compound, symmetry, functional, result
orthorhombic C5H5NOS, Pna21, r2SCAN+rVV10, mean Bader basin volume (C) 9.2 Å³; mean Bader basin volume (H) 5.8 Å³; mean Bader basin volume (O) 18.3 Å³; mean Bader basin volume (N) 16.1 Å³; mean Bader basin volume (S) 23.8 Å³
cubic KBiF6, Ia-3, r2SCAN, mean Bader basin volume (K) 20.8 Å³; mean Bader basin volume (Bi) 11.6 Å³; mean Bader basin volume (F) 17.1 Å³
tetragonal Ag7Al, P4/mmm, r2SCAN, mean Bader basin volume (Ag) 17.7 Å³; mean Bader basin volume (Al) 11.9 Å³
Sr3GeP4, Pnma, r2SCAN+rVV10, mean Bader basin volume (Sr) 19.8 Å³; mean Bader basin volume (Ge) 16.6 Å³; mean Bader basin volume (P) 30.8 Å³
orthorhombic Ba6Au5Ge, Cmmm, r2SCAN, mean Bader basin volume (Ba) 27.6 Å³; mean Bader basin volume (Au) 36.3 Å³; mean Bader basin volume (Ge) 37.9 Å³
tetragonal Fe3AuAl4, P4/mmm, r2SCAN, mean Bader basin volume (Fe) 17.8 Å³; mean Bader basin volume (Au) 25.4 Å³; mean Bader basin volume (Al) 6.5 Å³
orthorhombic KNb2PS10, Pca21, r2SCAN+rVV10, mean Bader basin volume (K) 23.5 Å³; mean Bader basin volume (Nb) 12.1 Å³; mean Bader basin volume (P) 9.7 Å³; mean Bader basin volume (S) 26.7 Å³
orthorhombic BaCeO3, Pnma, r2SCAN, mean Bader basin volume (Ba) 24.2 Å³; mean Bader basin volume (Ce) 15.5 Å³; mean Bader basin volume (O) 15.3 Å³
orthorhombic Eu(BH4)2, Pbcn, r2SCAN, mean Bader basin volume (Eu) 19.8 Å³; mean Bader basin volume (B) 3.7 Å³; mean Bader basin volume (H) 9.6 Å³
triclinic C11H10BrF3N2O3S, P-1, r2SCAN+rVV10, mean Bader basin volume (C) 10.0 Å³; mean Bader basin volume (H) 6.0 Å³; mean Bader basin volume (O) 18.2 Å³; mean Bader basin volume (N) 12.3 Å³; mean Bader basin volume (S) 4.8 Å³; mean Bader basin volume (Br) 30.9 Å³
rhombohedral Tl2RaS2, R-3m, r2SCAN+rVV10, mean Bader basin volume (Tl) 31.7 Å³; mean Bader basin volume (Ra) 30.9 Å³; mean Bader basin volume (S) 32.8 Å³
tetragonal NpO2Br2, I4/mmm, r2SCAN+rVV10, mean Bader basin volume (Np) 15.3 Å³; mean Bader basin volume (O) 15.9 Å³; mean Bader basin volume (Br) 39.0 Å³